Crystal & Space group & Functional & Calculated band gap [eV] \\
\hline
PbZr2O6 & P2_1/c, monoclinic & r2SCAN & 1.34 \\
CdIn4Sb4S & R3m & HSE06 & 0.29 \\
ScTaC & R-3m, rhombohedral & r2SCAN & 0.00 \\
Sr16Ge3As2Te7 & P1, triclinic & HSE06 & 1.36 \\